| Formula | Symmetry | Functional | Mean interband ε2 from 800 to 2500 nm |
|---|---|---|---|
| UNH | R-3m | r2SCAN | 16 |
| ScFeNi2C | P4/mmm | r2SCAN | 25 |
| WFe$_{2}$Ni$_{2}$ | C2/m | r2SCAN | 51 |
| MgPd$_{4}$Cu | C2/m | r2SCAN | 28 |
| Mg4HfAu5 | P4/mmm | r2SCAN | 44 |
| MgHfSn$_{2}$ | R$\bar{3}$m | r2SCAN | 19 |
| Ru$_{3}$B | Cmcm | r2SCAN | 77 |
| Sc$_{2}$WB$_{6}$ | P6/mmm | r2SCAN | 33 |